Computed values

Ag2CdGeSe4 in Pna21; HSE; calculated band gap E$_g$: 1.23 eV
Zr$_3$CoSi$_3$ in C2/m; r²SCAN; bulk elastic modulus: 156 GPa